First-principles data

Q: What does DD-PBE0 on HSE06 geometries give for a Mg–N defect pair (Mg$_{Al}$–N$_{O}$) in α-aluminium oxide (charge -1, spin 1/2, about C1 symmetry, nucleus: Mg with 5 O at 1.93 to 2.12 Å and 1 N at 2.18 Å, part of the defect, 2.18 Å from the atom with the most spin) (remark: the isotropic part lacks core polarization)?
A: The isotropic HFCC of magnesium-25 is -3.62 MHz and the anisotropic ²⁵Mg hyperfine coupling constant b (A∥ = a + 2b) is -1.29 MHz.

Q: What does r2SCAN+rVV10 give for Be-substituted polar orthorhombic ZrO$_{2}$ with Be on 3.12% of cation sites and 1.56% of the O sites vacant to compensate it (epitaxially strained to the (111) plane of the polar phase at +2% biaxial strain, in its own lowest-energy orientation, single Zr$_{31}$BeO$_{63}$ SQS)?
A: The crystal volume per cation-sublattice site is 34.64 Å3 and the average in-plane stress (positive = tensile, negative = compressive) is 4.6 GPa.

Q: What does one-shot HSE06 on r2SCAN+rVV10 orbitals and geometries give for an unsupported (010) nanosheet comprising 6 cationic layers of orthorhombic Pca21-Hf$_{0.5}$Zr$_{0.5}$O$_{2}$ (polar c axis, layer-by-layer Hf/Zr ordering, 1 adsorbed HCl per face per 27 Å² surface unit cell) (remark: not checked against measurements; the bare film is only metastable)?
A: The average adsorption energy E$_{ads}$ per HCl molecule, referenced to the clean slab (negative if favourable) is -1.885 eV.

Task: estimate the r2SCAN on HSE06 geometries result for an Al–F defect pair (Al$_{Zr}$–F$_{O}$) in monoclinic zirconium oxide (space group #14) (charge +1, spin 1/2, on the O site with 3 Zr at a mean 2.09 Å, about C1 symmetry, nucleus: Zr with 7 O at 2.03 to 2.32 Å, 2.13 Å from the atom with the most spin) (remark: a lower, rearranged state exists).
Answer: ⁹¹Zr nuclear quadrupole coupling constant (NQCC) -28.4 MHz and spin density integrated over the atom's Voronoi cell -0.016 electrons

Q: What does LAK on r2SCAN geometries give for an O atom (bonded to 1 In, 1 Ga and 1 Zn; 3.26 Å from the defect) at an O vacancy holding two H (charge 0; as two H on metals; the missing O was bonded to 2 Ga and 2 Zn; nearest metals Zn at 1.9 Å, Ga at 2.0 Å, Ga at 2.1 Å, Zn at 2.4 Å and Zn at 3.4 Å) in amorphous mixed oxide of indium, gallium and zinc in the atomic proportions 1:3:2 (remark: such values missed their lab check; a learned potential made the glass)?
A: The C_Q(¹⁷O) is 6.21 MHz.

Q: What does LDA give for GaN (wurtzite), Li content 4.17% and Hf content 8.33% of cation sites (zero stress, single Ga$_{42}$Hf$_{4}$Li$_{2}$N$_{48}$ SQS, homogeneous polarization switching via the nonpolar h-BN-like phase) (remark: not checked against measurements)?
A: The switching barrier E$_{b}$ is 359.1 meV per formula unit, the total energy change on polarization reversal with the dopant configuration frozen is -0.5 meV per formula unit and the P$_{s}$ = ΔP/2 along the c axis is 132.0 μC/cm2.

Task: estimate the r2SCAN+rVV10 result for a C atom (in C3H5O2; bonded to 2 H and 2 C) of reacted EtCOOH (split into C3H5O2 (on Hf) and H (on O)) on clean m-HfO$_{2}$(-111) (adsorbate coverage of 0.76 per nm²) (remark: other products may be lower).
Answer: smallest bond length d(C–H) 1.09 Å, length of the longest carbon–hydrogen bond 1.10 Å, shortest C–C bond length 1.50 Å, longest C–C bond length 1.52 Å and height h above the top non-H atom of the adsorbate-free slab 2.6 Å

Task: estimate the HSE06 result for substitutional C on the Si site near the SiO$_{2}$/4H-SiC(11-20) interface (at a depth of 2.0 Å in amorphous SiO$_{2}$ from interface 2, with 1 C and 3 O nearest neighbors) (remark: one site in one model; this method missed its lab check).
Answer: defect level (+1/0) above E$_{V}$ of 4H-SiC 1.15 eV, E$_{CBM}$ − ε(+1/0) in 4H-SiC 1.99 eV, thermodynamic transition level ε(+1/0) relative to the valence band maximum of amorphous SiO$_{2}$ 3.30 eV and E$_{C}$ − E$_{t}$ (+1/0, a-SiO$_{2}$) 4.17 eV

Task: estimate the r2SCAN result for polar orthorhombic Hf$_{0.5}$Zr$_{0.5}$O$_{2}$ with Sn substituting for 6.25% of the cations ((111) film, 0% biaxial strain, Hf$_{15}$Zr$_{15}$Sn$_{2}$O$_{64}$ SQS cell, homogeneous polarization switching via Pbcm with O crossing the cation planes) (remark: not checked against measurements).
Answer: switching barrier E$_{b}$ 164.9 meV per formula unit, total energy change on polarization reversal with the dopant configuration frozen 0.7 meV per formula unit and P$_{s}$ = ΔP/2 along the c axis 70.8 μC/cm2

Task: estimate the r2SCAN-D4/SMD//B3LYP-D4 with no outer waters result for the aqueous conversion of [Ge(C4H4O5)(OH)3]⁻ (trigonal bipyramidal, singlet, ligand bound by 1 alcohol O and 1 carboxyl O, protonated at carboxyl O) to [Ge(C4H3O5)(OH)2(H2O)]⁻ (octahedral, singlet, ligand bound by 1 alcohol O and 2 carboxyl O) (balanced by liquid water; ligand, in any protonation state: L-malate) (remark: not checked against measurements).
Answer: change in standard Gibbs free energy at 25 °C 11.6 kJ/mol

Task: estimate the r2SCAN result for a Li–Si defect pair (Li$_{Zn}$–Si$_{Zn}$) in wurtzite zinc monoxide (charge +1, Cs symmetry, local vibrational mode: the 6th highest of 8 found about its light atoms, in a phonon gap) (remark: further local modes may be missing).
Answer: fraction of the mode's kinetic energy on one O atom 1.95 Å from the defect Li atom 0.30, proportion of the vibrational mode's kinetic energy localised on the lithium of the defect 0.14, fraction of the mode's kinetic energy on one O atom 1.93 Å from the defect Li atom 0.11, kinetic energy distribution (KED) fraction for one zinc atom in the vicinity of the defect 0.06 and fraction of the mode's kinetic energy on one O atom 1.92 Å from the defect Li atom 0.04

Task: estimate the RPBE//rev-vdW-DF2 result for an adlayer of Cp on Rh(100) (1.82 nm² cell) (remark: not checked against measurements; a forced packing, past saturation).
Answer: E$_{f}$ per adsorbate at 3.9 nm⁻² (average, referenced to CH$_{4}$(g) and H$_{2}$(g)) 6.29 eV

Task: estimate the r2SCAN on HSE06 geometries result for a N–vacancy defect pair (N$_{C}$–Vac$_{Si}$) in zinc-blende carborundum (3C polytype, charge -1, spin 1, about C3v symmetry, nucleus: Si with 4 C at 1.82 to 1.91 Å, 1.82 Å from the atom with the most spin, mean of 3 alike).
Answer: spin density integrated over the atom's Voronoi cell 0.001 electrons

Task: estimate the HISS result for an N vacancy decorated with 2 H atoms in the interfacial region of SiO$_{2}$ on the polar faces of GaN (SiO$_{2}$/GaN interface 1, gallium-polar (0001) orientation of the GaN, 1.3 Å into the GaN) (remark: one site in one model; shallow levels aren't counted; the passivant doesn't stay bonded at the defect; the defect moves or rebonds away from this site; includes a wider rearrangement of the stack; its depth differs with its charge).
Answer: stable defect charge at E$_{F}$ − E$_{V}$ = 0, with E$_{V}$ that of GaN 5 e and favored charge state under n-type-limit conditions, E$_{F}$ = E$_{C}$ of GaN -1 e

Q: What does rev-vdW-DF2 give for the reaction Ru(cymene)(chd)(g) + 5 CH3CH(CH3)OH(g) → Ru(s) + 5 CH3C(CH3)O(g) + 8 C2H4(g) (chd: 1,3-cyclohexadiene, cymene: p-cymene) (remark: this method missed its lab check, putting depositions too far uphill)?
A: The reaction energy from total electronic energies is 6.63 eV, the Gibbs reaction energy at 200 °C, all gases at 1 bar each is -0.34 eV, the Gibbs reaction energy at 300 °C, all gases at 1 bar each is -1.62 eV and the Gibbs reaction energy at 400 °C, all gases at 1 bar each is -2.88 eV.

Q: What does LAK on r2SCAN geometries give for a Zn atom (bonded to 4 O; 2.98 Å from the defect) at interstitial H (charge -1; as H on metal; nearest metals In at 1.9 Å, In at 2.0 Å, In at 2.8 Å, Zn at 3.0 Å and In at 3.2 Å) in amorphous In-Zn-O with In:Zn = 5:1 (remark: such values missed their lab check; a learned potential made the glass; usually not the lowest form at this charge; includes a lasting rearrangement of the glass)?
A: The electric quadrupole interaction constant C_Q(⁶⁷Zn) is -21.1 MHz.

Q: What does r2SCAN+rVV10 give for initially bare NiAl(110), after adsorbing 17.3 N per nm² (0.92 nm² cell) (remark: a rebuilt layer, which a real surface needn't reach; r2SCAN+rVV10's magnetism here may be an artefact)?
A: The mean Bader charge before the modification, lifted surface Al bonded to 3 N of the added atoms is 1.61 e and the average length of the intact Al–Ni back bonds before surface modification (lifted surface Al bonded to 3 added N) is 2.458 Å.

Q: What does RPBE//PBE0-D3(BJ) give for the gas-phase reaction CH3C(CH3)NCHCH2 → CH3C(CH3)NH + C2H2 (remark: not checked against measurements)?
A: The molar reaction enthalpy at 298 K is 135.5 kJ/mol.

Task: estimate the HSE06 result for Hf at the In position (Hf$_{In}$) in InAl$_{3}$P$_{4}$ (space group #215) (chemically ordered alloy) (remark: a further charge may be stable; this method missed its lab check).
Answer: highest stable charge state 1 e and lowest charge state that is stable 0.00 e

Task: estimate the rev-vdW-DF2 result for SiH$_{3}$SiH$_{2}$SiH$_{2}$ on dmap-precovered Ni/Si-terminated NiSi(111) (1.9 dmap/nm²) (1.54 nm² cell, dmap: 1-dimethylamino-2-propoxide) (remark: the layer has a lower arrangement that the search missed).
Answer: shortest Si_ads–Si_surf distance 2.37 Å, maximum Si-H bond length within the adsorbate 1.51 Å and Si-Si bond length of the adsorbed species 2.35 Å

Task: estimate the PBEsol on r2SCAN geometries result for one impact of a neutral 50 eV Ar atom on Si(100)-(2×1), with one Br on each dimer atom (incident along the normal, on a line that passes 0.93 Å from Br 2.1 Å above the top and 0.70 Å from Si at the top, slab at 0 K, at the moment of the greatest force on the projectile) (remark: not checked against measurements; one trajectory, not a mean).
Answer: potential energy referenced to the undisturbed surface and a distant projectile 21.35 eV

Q: What does LAK on r2SCAN geometries give for tetragonal SnO$_{2}$ (P42/mnm) doped with 5.7×10²⁰ cm⁻³ P (2.08% of the Sn sites) (neutral dopants in a periodic supercell, undoped r2SCAN lattice parameters, without SOC) (remark: the same calculation in HSE06 missed its lab check)?
A: The Fermi level position above the VBM is 2.874 eV, the doping-induced increase in optical bandgap is 0.818 eV, the electron optical mass is 0.348 m_e and the ω$_{p}$ (unscreened) is 1.51 eV.

Q: What does HSE06 on r2SCAN geometries give for InAlP$_{2}$:Mg (P-4m2, [Mg] = 6.8×10²⁰ cm⁻³, 6.25% of In sites) (ordered alloy supercell, periodic charge-neutral doping, pristine r2SCAN lattice constants, SOC not included) (remark: not checked against measurements)?
A: The shift of the valence band maximum on doping, referenced to the host atomic cores is 0.074 eV, the spectral weight P$_{Km}$(k) of the valence band edge state is 98 %, the magnesium character of the valence band edge is 0.4 %, the doping-induced conduction band edge shift (aligned at the host cores) is 0.058 eV, the band-unfolding weight of the CBM state is 99 % and the Mg character at the bottom of the conduction band is 0.5 %.

Q: What does CCSD(T)//ωB97X-D3(BJ) give for the gas-phase protolysis IrCl(CO)3 + HN(CH3)2 → Ir(N(CH3)2)(CO)3 + HCl (remark: the same calculation in ωB97M-V missed its lab check on transition metals' reaction enthalpies)?
A: The ΔH of reaction at 298 K is 83.0 kJ/mol.

Q: What does DD-RSH-CAM give for Sn at the Cd position (Sn$_{Cd}$) in sphalerite-type cadmium(II) telluride?
A: The 300 K emission peak width (FWHM) for capture of a CBM electron by the +2 charge state is 0.33 eV.

Q: What does PBEsol give for the CoSi(001) (B20) / TaN(111) (B1, N-terminated, 7 atomic planes) / CoSi(001) (B20) stack (lowest layer named first, shared in-plane supercell holding 5:12:5 surface cells, peak strain 2.7%, angle between close-packed rows across the lower interface 7°, across the upper 7°) (remark: the same calculation in r2SCAN missed its lab check; an idealized interface; a layer is distorted or partly rebuilt; counted to the lower form of the bare face)?
A: The interfacial work of adhesion between the TaN and the underlying CoSi is 1.19 J/m2 and the W$_{ad}$ (TaN/upper CoSi) is 1.33 J/m2.

Task: estimate the PBEsol result for the band of the C-C stretch of CH3 bonded to C (mixed with the rock of CH3 bonded to C; the higher in wavenumber of 2 such; 3 modes per cell) at the reacting site after the step O-H* + Hf(OiPr)4 → O-Hf(OiPr)3* + iPrOH on α-cristobalite SiO2(101) with 4.9 single silanols per nm² (1.6 nm² cell) (remark: another conformer than in r2SCAN+rVV10; the product may have lower forms).
Answer: mean bond length ⟨r⟩ of the stretching bonds 1.518 Å

Q: What does r2SCAN+rVV10 give for a shorted capacitor of polar (Pca21) Hf0.5Zr0.5O2 (001) between Ti-ended TiN(111) electrodes (10 cation planes thick, ordered alloy, rock-salt TiN strained to fit the film, abrupt single-domain model, polarization counted from cubic fluorite) (remark: not checked against measurements; the film became distorted at an interface)?
A: The out-of-plane electric field E$_{z}$ inside the film (negative if antiparallel to P) is -2.1 MV/cm.

Task: estimate the r2SCAN with HSE06 band edges result for Hf at the Sr position (Hf$_{Sr}$) in ferroelectric strontium bismuth tantalum oxide (at the chemical-potential limit giving the lowest formation energy, Δμ(Hf) = -6.91 eV, Δμ(Sr) = -5.01 eV (elemental references)) (remark: not checked against measurements).
Answer: formation energy E$_{f}$ of the defect with charge +2 for a Fermi level at the top of the valence band -3.59 eV and formation energy (E$_{F}$ = E$_{g}$/2) 0.18 eV

Q: What does PBE0-D3(BJ)//ωB97X-D3(BJ) give for the gas-phase proton-transfer reaction TaHCl$_{4}$ + H$_{2}$ → TaH$_{2}$Cl$_{3}$ + HCl (remark: the same calculation in ωB97M-V missed its lab check on activation energies; the saddle lies below the separated products)?
A: The singlet TS enthalpy relative to isolated reactants (T = 298 K) is 126.6 kJ/mol.

Q: What does HSE06 on r2SCAN+rVV10 geometries give for h-BN-like GaN with 4.17% Dy substitution on the cation sublattice, layers constrained to be planar (cell and ions relaxed to zero stress, single Ga$_{46}$Dy$_{2}$N$_{48}$ SQS cell) (remark: not checked against measurements; 4f levels left out)?
A: The E$_{VBM}$ − E$_{VBM}$(wurtzite), aligned at the anions is 0.59 eV and the CBO with respect to the wurtzite phase (anion-aligned, positive if higher than in wurtzite) is -0.04 eV.

Q: What does r2SCAN+rVV10 give for a 5-atom Mn cluster on the bare GaAs(110) surface (most stable flat-lying geometry) (remark: the flat form isn't level)?
A: The d$_{min}$(Mn-Mn) in the cluster is 2.65 Å, the nearest-neighbor distance to a surface As atom is 2.48 Å, the sum of the Bader charges of the cluster atoms is 2.89 e, the total Hirshfeld spin moment of the cluster is 4.5 μ_B and the adhesion energy relative to the free cluster frozen in its supported geometry (positive = bound) is 9.78 eV.